DFT results

Task: estimate the r²SCAN result for a Zn atom (bonded to 4 O; 3.53 Å from the defect) at interstitial H (charge +1; as a hydroxyl; nearest metals Zn at 2.4 Å, In at 2.8 Å, Zn at 2.8 Å, Zn at 2.8 Å and In at 2.9 Å) in amorphous In-Zn oxide (In:Zn = 1:5) (remark: not checked against measurements; a learned potential made the glass; includes a lasting rearrangement of the glass; without the cell's charged background, about 0.2 eV higher per unit of positive charge; with the core hole its sign may differ).
Answer: initial-state Zn 1s binding-energy shift (relative to its element's mean in the defect-free film) 0.28 eV and initial-state Zn 1s binding-energy shift (relative to the same atom without the defect) -0.01 eV

Task: estimate the LAK result for hexagonal YAuIn (P-62m) (r2SCAN-optimized geometry).
Answer: ballistic conductance per area (across the (0001) plane) 0.503 ×10¹⁵ S/m², ballistic conductance per area (across the (10-10) plane) 0.145 ×10¹⁵ S/m², ballistic conductance per area (across the (11-20) plane) 0.141 ×10¹⁵ S/m² and ballistic conductance per area (across the (10-11) plane) 0.454 ×10¹⁵ S/m²

Task: estimate the r²SCAN+rVV10 result for the reaction SiMe3* → SiMe2* + Me* (further dissociation; following SiMe3(NMe2) → SiMe3* + NMe2*; the grafted Si is bonded to one Ir of the surface) on Ir(111) clean surface (A = 1.02 nm² per surface cell).
Answer: zero-point correction to the activation barrier (from the start of the path) -0.02 eV and zero-point correction to the reaction energy -0.05 eV

Q: What does rev-vdW-DF2 give for CH2CHCHCHO on the (0001) surface of ruthenium?
A: The shortest bond from adsorbate C to surface Ru is 2.17 Å, the shortest bond from adsorbate O to surface Ru is 2.06 Å, the longest C-C bond length within the adsorbate is 1.45 Å and the C-O bond length within the adsorbate is 1.31 Å.

Q: What does optB88-vdW//r²SCAN+rVV10 give for the reaction Hthd → thd* + H* (by O-H scission; Hthd = 2,2,6,6-tetramethyl-3,5-heptanedione (enol)) on clean Mo(110) surface (A = 1.54 nm² per cell) (remark: not checked against measurements)?
A: The reaction energy (from the separated reactants to the adsorbed products) is -4.03 eV.

Task: estimate the r²SCAN + Landauer transport result for oxygen at a Σ7 (321)[-111] symmetrical tilt grain boundary in body-centered cubic tungsten (solute in interstitial positions, 2.66 per nm² of boundary area) (remark: this method missed its lab check on pure metals' clean boundaries; may not be converged).
Answer: specific resistance added to the clean boundary's 0.45 fΩ m², specific resistance 1.63 fΩ m², mean electron reflection probability 57.4 % and Landauer conductance per area 0.3531 ×10¹⁵ S/m²

Task: estimate the ωB97M-V//r²SCAN+rVV10 result for the reaction O-[C2H6ClSi]* + MoO2Cl2 → O-MoOCl2(O[C2H6ClSi])* at a full inhibitor layer of dichlorodimethylsilane (bound by SiMe2Cl2 + H* → SiC2H6Cl* + HCl; 2.8 per nm²), less one molecule per cell, on amorphous SiO2 with 4.1 OH/nm² (A = 1.45 nm² per cell) (remark: not checked against measurements; one patch of a glass that a learned potential made; the slab has a lower form).
Answer: reaction energy (from the separated reactants to the adsorbed products) -0.36 eV

Task: estimate the ωB97X-D3(BJ) result for gaseous AlMe(NH2)2 (name: diamido(methyl)aluminium).
Answer: Hirshfeld charge on the Al atom 0.58 e, Hirshfeld charge on the methyl ligand -0.19 e and Hirshfeld charge on each amido ligand -0.20 e

Q: What does r²SCAN-D4//ωB97X-D3(BJ) give for the gas-phase dissociative electron attachment e⁻ + InMe2(SiMe3) → InMe(SiMe3) + CH3⁻ (remark: not checked against measurements)?
A: The thermochemical threshold energy at 0 K is 2.51 eV.

Task: estimate the PBEsol ΔSCF on r²SCAN+rVV10 geometries result for a Hf atom (in C9H17HfN2O3; bonded to 2 N and 3 C, and to 2 O of the surface) of the adsorbed product of the step O-Hf(C5H5)(NMe2)2* + O3 → O-Hf(NMe2)2(C5H5O3)* (earlier: HfCp(NMe2)3 binds at O-H and loses NMe2 as HNMe2) on hydroxyl-covered monoclinic HfO2(-111) with OH densities of 2.3 nm⁻² (terminal) and 2.3 nm⁻² (bridging) (at a coverage of 0.76/nm²) (remark: not checked against measurements; the product may have lower forms; less sure for a transition metal in a compound).
Answer: core-level Hf 4f7/2 binding-energy shift (relative to Hf bonded to 3 N and 5 C in gaseous HfCp(NMe2)3) 0.28 eV

Task: estimate the r²SCAN+rVV10 result for the reaction In(CH3)2* → InCH3* + CH3* (decomposition of an adsorbed fragment; the group's CH3 moves to a surface Ga atom that is three or more bonds from its site, and its In atom bonds to a surface N atom that is two bonds from its site) at two bonded surface atoms (Ga-H and N-In(CH3)2) on otherwise bare GaN(10-10) (A = 1.32 nm² per surface cell) (remark: the surface rearranged as it relaxed).
Answer: zero-point correction to the activation barrier -0.01 eV and zero-point correction to the reaction energy 0.03 eV

Task: estimate the LAK on r²SCAN geometries result for an In atom (with a share of the trapped electrons; neighbours O at 2.07, 2.13 and 2.21 Å; nearest metal In at 2.84 Å; 1.78 Å from the defect) at an O vacancy holding one H (charge -1; as H on metal; the missing O was bonded to 2 In and 1 Zn; nearest metals In at 1.6 Å, In at 1.8 Å, Zn at 2.2 Å, Zn at 2.6 Å and In at 3.4 Å) in amorphous InGaZnO4 of low density (5.24 g/cm³) (remark: such values missed their lab check, which had only other elements; a learned potential made the glass; metals trap two of the electrons, and in HSE06 such forms are almost never as stable as charge +1).
Answer: quadrupole coupling C_Q of ¹¹⁵In 205 MHz and field-gradient asymmetry η 0.68

Q: What does transition-state theory on r²SCAN+rVV10 give for the reaction N-H* + MoO2Br2 → N-MoOBr2(OH)* on a-Si3N4 with 4.3 NH2/nm² and 4.3 NH/nm² (A = 1.16 nm², P = 10 Pa) (remark: this method missed its lab check on sticking probabilities; a lower path may exist; its edge-sharing tetrahedra may be unusually reactive; one patch of a glass that a learned potential made; the product can fall back, so it assumes a further step that takes 1 s; the product is barely a minimum; the slab has a lower form; with estimated vibrations)?
A: The log10 of the net rate per site in s⁻¹, ignoring competing reactions (150 °C) is -6.8, the log10 of the net rate per site in s⁻¹, ignoring competing reactions (250 °C) is -6.0, the log10 of the net rate per site in s⁻¹, ignoring competing reactions (350 °C) is -7.1 and the log10 of the net rate per site in s⁻¹, ignoring competing reactions (450 °C) is -8.0.

Q: What does CCSD(T)//PBE0-D3(BJ) give for the gas-phase reaction Hf(SiH3)4 → Hf(SiH3)3 + SiH3 (remark: not checked against measurements)?
A: The bond dissociation enthalpy at 298 K is 251.7 kJ/mol.

Q: What does r²SCAN give for Cl substituting for Ni at the metastable form of the coincidence interface of NiAl(110) with N-terminated wurtzite AlN(000-1) (substitutional at the most loosely packed Ni site, 0.93 nm² per solute, 8:11 supercell matching, rotation 12.4°, in-plane strain in AlN of 3.7% and -2.7%) (remark: not checked against measurements; an idealized interface, with no sites tried inside the AlN; the clean interface may be only metastable)?
A: The segregation energy from a substitutional site in bulk NiAl (negative if bound) is -3.21 eV.

Task: estimate the PBEsol result for a (111) superlattice of rock-salt SrO and BaO (2 and 1 cation planes in turn, stress-free, space group P-3m1, pseudocubic axes a ≤ b ≤ c, single domain at 0 K and fixed strain) (remark: not checked against measurements).
Answer: lowest principal static permittivity 28.2, middle principal static permittivity 30.5 and highest principal static permittivity 30.5